Computed values

r²SCAN with half a core hole gives an O atom (neighbours Zn at 1.99 Å (which has 4 O), Zn at 2.07 Å (3 O), In at 2.11 Å (5 O), In at 2.22 Å (6 O); 3.22 Å from the defect) at an O vacancy (charge 0; the missing O was bonded to 4 Zn; nearest metals Zn at 1.6 Å, Zn at 1.7 Å, Zn at 1.8 Å, Zn at 1.8 Å and Ga at 3.5 Å) in amorphous indium gallium zinc oxide with an atomic ratio of In:Ga:Zn = 1:1:4 (1 eV smearing, energy calibration from the experimental ZnO peak position) (remark: such values missed their lab check; a learned potential made the glass) an onset of the O K-edge absorption (where the cross-section reaches 0.25 Mb) of 531.46 eV, a centroid of the O K-edge absorption (over 528 to 548 eV) of 538.62 eV, a peak energy of the O K-edge absorption (1st of 4 peaks) of 533.1 eV, a peak energy of the O K-edge absorption (2nd of 4 peaks) of 535.8 eV, a peak energy of the O K-edge absorption (3rd of 4 peaks) of 540.2 eV and a peak energy of the O K-edge absorption (4th of 4 peaks) of 542.4 eV.
r²SCAN with a full core hole predicts that an O atom (neighbours Ga at 1.91 Å (which has 5 O), In at 2.07 Å (5 O), In at 2.15 Å (6 O)) in amorphous indium gallium zinc oxide with an atomic ratio of In:Ga:Zn = 3:1:1 (non-defective cell, melt-quench realization 5, spectrum broadened by 1 eV, photon energies calibrated using the experimental ZnO peak) (remark: such values missed their lab check; a learned potential made the glass) has an onset of the O K-edge absorption (where the cross-section reaches 0.25 Mb) of 531.45 eV, a centroid of the O K-edge absorption (over 528 to 548 eV) of 538.49 eV, a peak energy of the O K-edge absorption (1st of 5 peaks) of 532.9 eV, a peak energy of the O K-edge absorption (2nd of 5 peaks) of 535.2 eV, a peak energy of the O K-edge absorption (3rd of 5 peaks) of 536.9 eV and a peak energy of the O K-edge absorption (4th of 5 peaks) of 539.6 eV.
LAK with a full core hole on r²SCAN geometries gives a random O atom in amorphous Ga2O3 (defectless) (remark: such values missed their lab check; a learned potential made the glass) an onset of the O K-edge absorption (where the cross-section reaches 0.25 Mb, with 1 eV broadening, calibrated to ZnO's measured peak, mean over 64 sites) of 532.77 eV, an onset of the O K-edge absorption (where the cross-section reaches 0.25 Mb, with 1 eV broadening, calibrated to ZnO's measured peak, lowest of 64 sites) of 531.61 eV, an onset of the O K-edge absorption (where the cross-section reaches 0.25 Mb, with 1 eV broadening, calibrated to ZnO's measured peak, highest of 64 sites) of 533.77 eV, a scatter (1σ) of the onset of the O K-edge absorption (over 64 sites) of 0.42 eV, an onset of the O K-edge absorption (where the cross-section reaches 0.25 Mb, with 1 eV broadening, calibrated to ZnO's measured peak, mean over the 3 sites where it's bonded to 2 Ga) of 531.81 eV and an onset of the O K-edge absorption (where the cross-section reaches 0.25 Mb, with 1 eV broadening, calibrated to ZnO's measured peak, mean over the 56 sites where it's bonded to 3 Ga) of 532.81 eV.
LAK with a full core hole on r²SCAN geometries gives the O atom (of those within 4 Å) whose 1s level changes most at an O vacancy (charge 0) in amorphous Ga-Zn oxide (Ga:Zn = 2:1) (remark: such values missed their lab check; a learned potential made the glass; some sites include a lasting rearrangement of the glass) an onset of the O K-edge absorption (where the cross-section reaches 0.25 Mb, with 1 eV broadening, calibrated to ZnO's measured peak, mean over 32 sites) of 532.27 eV, an onset of the O K-edge absorption (where the cross-section reaches 0.25 Mb, with 1 eV broadening, calibrated to ZnO's measured peak, lowest of 32 sites) of 531.24 eV, an onset of the O K-edge absorption (where the cross-section reaches 0.25 Mb, with 1 eV broadening, calibrated to ZnO's measured peak, highest of 32 sites) of 533.14 eV, a scatter (1σ) of the onset of the O K-edge absorption (over 32 sites) of 0.48 eV, an onset of the O K-edge absorption (where the cross-section reaches 0.25 Mb, with 1 eV broadening, calibrated to ZnO's measured peak, mean over the 11 sites where it's bonded to 2 Ga and 1 Zn) of 532.12 eV and an onset of the O K-edge absorption (where the cross-section reaches 0.25 Mb, with 1 eV broadening, calibrated to ZnO's measured peak, mean over the 13 sites where it's bonded to 3 Ga) of 532.54 eV.
r²SCAN with a full core hole gives a hydroxyl's O at interstitial H (charge +1) in amorphous InGaZnO4 quenched at 3 K/ps (remark: such values missed their lab check; a learned potential made the glass; some sites include a lasting rearrangement of the glass) an onset of the O K-edge absorption (where the cross-section reaches 0.25 Mb, with 1 eV broadening, calibrated to ZnO's measured peak, mean over 33 sites) of 533.49 eV, an onset of the O K-edge absorption (where the cross-section reaches 0.25 Mb, with 1 eV broadening, calibrated to ZnO's measured peak, lowest of 33 sites) of 532.75 eV, an onset of the O K-edge absorption (where the cross-section reaches 0.25 Mb, with 1 eV broadening, calibrated to ZnO's measured peak, highest of 33 sites) of 534.06 eV, a scatter (1σ) of the onset of the O K-edge absorption (over 33 sites) of 0.35 eV, an onset of the O K-edge absorption (where the cross-section reaches 0.25 Mb, with 1 eV broadening, calibrated to ZnO's measured peak, mean over the 3 sites where it's bonded to 2 In) of 533.18 eV and an onset of the O K-edge absorption (where the cross-section reaches 0.25 Mb, with 1 eV broadening, calibrated to ZnO's measured peak, mean over the 5 sites where it's bonded to 2 In and 1 Zn) of 533.40 eV.
r²SCAN with a full core hole predicts that an O atom (neighbours Ga at 1.87 Å (which has 4 O), Ga at 1.88 Å (4 O), Ga at 1.90 Å (4 O)) in amorphous In-Ga-O with In:Ga = 1:5 (lower-energy rearrangement of defect-free quenched sample 3, with a broadening of 1 eV, photon energies calibrated to the peak measured for ZnO) (remark: such values missed their lab check; a learned potential made the glass) has an onset of the O K-edge absorption (where the cross-section reaches 0.25 Mb) of 533.07 eV, a centroid of the O K-edge absorption (over 528 to 548 eV) of 538.66 eV, a peak energy of the O K-edge absorption (1st of 3 peaks) of 534.7 eV, a peak energy of the O K-edge absorption (2nd of 3 peaks) of 536.2 eV and a peak energy of the O K-edge absorption (3rd of 3 peaks) of 538.3 eV.
LAK with a full core hole on r²SCAN geometries predicts that an O atom (neighbours Zn at 1.92 Å (which has 5 O), In at 2.14 Å (5 O), In at 2.28 Å (6 O), In at 2.44 Å (5 O)) in amorphous indium gallium zinc oxide with an atomic ratio of In:Ga:Zn = 3:2:1 (non-defective cell, melt-quench realization 4, spectrum broadened by 1 eV, photon energies calibrated using the experimental ZnO peak) (remark: such values missed their lab check; a learned potential made the glass) has an onset of the O K-edge absorption (where the cross-section reaches 0.25 Mb) of 531.67 eV, a centroid of the O K-edge absorption (over 528 to 548 eV) of 538.19 eV, a peak energy of the O K-edge absorption (1st of 4 peaks) of 534.2 eV, a peak energy of the O K-edge absorption (2nd of 4 peaks) of 536.4 eV, a peak energy of the O K-edge absorption (3rd of 4 peaks) of 540.7 eV and a peak energy of the O K-edge absorption (4th of 4 peaks) of 544.6 eV.
LAK with a full core hole on r²SCAN geometries gives an O atom (neighbours In at 2.07 Å (which has 5 O), In at 2.19 Å (6 O), In at 2.29 Å (6 O), In at 2.40 Å (6 O)) in amorphous In-Zn-O with In:Zn = 2:1 (non-defective cell, melt-quench realization 5, spectrum broadened by 1 eV, photon energies calibrated using the experimental ZnO peak) (remark: such values missed their lab check; a learned potential made the glass) an onset of the O K-edge absorption (where the cross-section reaches 0.25 Mb) of 530.55 eV, a centroid of the O K-edge absorption (over 528 to 548 eV) of 538.14 eV, a peak energy of the O K-edge absorption (1st of 3 peaks) of 533.0 eV, a peak energy of the O K-edge absorption (2nd of 3 peaks) of 537.9 eV and a peak energy of the O K-edge absorption (3rd of 3 peaks) of 539.5 eV.
r²SCAN with half a core hole predicts that an O atom (neighbours Zn at 1.92 Å (which has 4 O), Zn at 2.01 Å (5 O), In at 2.03 Å (6 O), In at 2.54 Å (5 O)) in amorphous indium gallium zinc oxide with an atomic ratio of In:Ga:Zn = 2:1:3 (non-defective cell, melt-quench realization 4, spectrum broadened by 1 eV, photon energies calibrated using the experimental ZnO peak) (remark: such values missed their lab check; a learned potential made the glass) has an onset of the O K-edge absorption (where the cross-section reaches 0.25 Mb) of 531.37 eV, a centroid of the O K-edge absorption (over 528 to 548 eV) of 538.64 eV, a peak energy of the O K-edge absorption (1st of 2 peaks) of 533.4 eV and a peak energy of the O K-edge absorption (2nd of 2 peaks) of 537.3 eV.
r²SCAN with half a core hole predicts that an O atom (neighbours Ga at 1.79 Å (which has 4 O), Ga at 1.81 Å (5 O), Zn at 2.03 Å (4 O)) in amorphous Ga-Zn-O with Ga:Zn = 1:1 (non-defective cell, melt-quench realization 3, spectrum broadened by 1 eV, photon energies calibrated using the experimental ZnO peak) (remark: such values missed their lab check; a learned potential made the glass) has an onset of the O K-edge absorption (where the cross-section reaches 0.25 Mb) of 532.56 eV, a centroid of the O K-edge absorption (over 528 to 548 eV) of 539.66 eV, a peak energy of the O K-edge absorption (1st of 2 peaks) of 537.7 eV and a peak energy of the O K-edge absorption (2nd of 2 peaks) of 542.2 eV.
r²SCAN with a full core hole predicts that an O atom (neighbours In at 2.08 Å (which has 5 O), In at 2.12 Å (5 O), In at 2.24 Å (6 O), In at 2.27 Å (6 O); 3.43 Å from the defect) at an O vacancy (charge +2; the missing O was bonded to 4 In; nearest metals In at 2.3 Å, In at 2.5 Å, In at 2.6 Å, In at 2.7 Å and Zn at 3.2 Å) in amorphous In-Zn-O with In:Zn = 5:1 (1 eV smearing, energy calibration from the experimental ZnO peak position) (remark: such values missed their lab check; a learned potential made the glass) has an onset of the O K-edge absorption (where the cross-section reaches 0.25 Mb) of 531.21 eV, a centroid of the O K-edge absorption (over 528 to 548 eV) of 538.38 eV, a peak energy of the O K-edge absorption (1st of 3 peaks) of 533.1 eV, a peak energy of the O K-edge absorption (2nd of 3 peaks) of 538.8 eV and a peak energy of the O K-edge absorption (3rd of 3 peaks) of 541.3 eV.
r²SCAN with half a core hole gives an O atom (of a hydroxyl; neighbours Zn at 1.88 Å (which has 4 O), Zn at 1.97 Å (5 O); H at 0.972 Å; 0.97 Å from the defect) at interstitial H (charge +1; as a hydroxyl; nearest metals Zn at 2.3 Å, Zn at 2.5 Å, Zn at 2.8 Å, Ga at 3.1 Å and Zn at 3.1 Å) in amorphous In-Ga-Zn oxide (In:Ga:Zn = 3:1:2) (1 eV broadening, energy scale calibrated to ZnO's measured peak) (remark: such values missed their lab check; a learned potential made the glass) an onset of the O K-edge absorption (where the cross-section reaches 0.25 Mb) of 533.71 eV, a centroid of the O K-edge absorption (over 528 to 548 eV) of 540.17 eV, a peak energy of the O K-edge absorption (1st of 3 peaks) of 537.5 eV, a peak energy of the O K-edge absorption (2nd of 3 peaks) of 541.8 eV and a peak energy of the O K-edge absorption (3rd of 3 peaks) of 547.0 eV.
r²SCAN with half a core hole gives an O atom (neighbours Ga at 1.83 Å (which has 4 O), Ga at 1.92 Å (4 O), In at 2.36 Å (6 O), Zn at 2.42 Å (5 O)) in amorphous indium gallium zinc oxide with an atomic ratio of In:Ga:Zn = 2:3:1 (non-defective cell, melt-quench realization 7, spectrum broadened by 1 eV, photon energies calibrated using the experimental ZnO peak) (remark: such values missed their lab check; a learned potential made the glass) an onset of the O K-edge absorption (where the cross-section reaches 0.25 Mb) of 532.72 eV, a centroid of the O K-edge absorption (over 528 to 548 eV) of 538.49 eV, a peak energy of the O K-edge absorption (1st of 3 peaks) of 534.8 eV, a peak energy of the O K-edge absorption (2nd of 3 peaks) of 536.8 eV and a peak energy of the O K-edge absorption (3rd of 3 peaks) of 540.6 eV.
r²SCAN with a full core hole predicts that an O atom (neighbours Ga at 1.91 Å (which has 4 O), Ga at 2.06 Å (5 O), In at 2.24 Å (6 O), In at 2.30 Å (5 O); 2.44 Å from the defect) at an O vacancy (charge 0; the missing O was bonded to 2 In and 1 Ga; nearest metals In at 1.9 Å, In at 2.1 Å, Ga at 2.1 Å, In at 3.4 Å and In at 3.5 Å) in amorphous In-Ga-O with In:Ga = 3:1 (1 eV smearing, energy calibration from the experimental ZnO peak position) (remark: such values missed their lab check; a learned potential made the glass; it may ionize in a larger cell) has an onset of the O K-edge absorption (where the cross-section reaches 0.25 Mb) of 531.45 eV, a centroid of the O K-edge absorption (over 528 to 548 eV) of 538.48 eV, a peak energy of the O K-edge absorption (1st of 5 peaks) of 533.3 eV, a peak energy of the O K-edge absorption (2nd of 5 peaks) of 536.4 eV, a peak energy of the O K-edge absorption (3rd of 5 peaks) of 539.5 eV and a peak energy of the O K-edge absorption (4th of 5 peaks) of 542.4 eV.
r²SCAN with a full core hole gives an O atom (neighbours In at 2.04 Å (which has 6 O), In at 2.07 Å (5 O), In at 2.18 Å (6 O)) in amorphous In-Ga-Zn oxide (In:Ga:Zn = 4:1:1) (defect-free, quenched sample 6, 1 eV broadening, energy scale calibrated to ZnO's measured peak) (remark: such values missed their lab check; a learned potential made the glass) an onset of the O K-edge absorption (where the cross-section reaches 0.25 Mb) of 531.27 eV, a centroid of the O K-edge absorption (over 528 to 548 eV) of 537.82 eV, a peak energy of the O K-edge absorption (1st of 2 peaks) of 533.2 eV and a peak energy of the O K-edge absorption (2nd of 2 peaks) of 539.7 eV.
r²SCAN with a full core hole gives an O atom (neighbours Ga at 1.83 Å (which has 5 O), Ga at 1.93 Å (6 O), Zn at 2.10 Å (4 O), Ga at 2.12 Å (5 O); 3.88 Å from the defect) at an O vacancy (charge +2; the missing O was bonded to 1 In, 1 Ga and 1 Zn; nearest metals Zn at 2.2 Å, In at 2.4 Å, Ga at 2.7 Å, Ga at 3.2 Å and Ga at 3.8 Å) in amorphous indium gallium zinc oxide with an atomic ratio of In:Ga:Zn = 1:4:1 (1 eV smearing, energy calibration from the experimental ZnO peak position) (remark: such values missed their lab check; a learned potential made the glass) an onset of the O K-edge absorption (where the cross-section reaches 0.25 Mb) of 532.78 eV, a centroid of the O K-edge absorption (over 528 to 548 eV) of 539.22 eV, a peak energy of the O K-edge absorption (1st of 3 peaks) of 535.3 eV, a peak energy of the O K-edge absorption (2nd of 3 peaks) of 541.3 eV and a peak energy of the O K-edge absorption (3rd of 3 peaks) of 544.5 eV.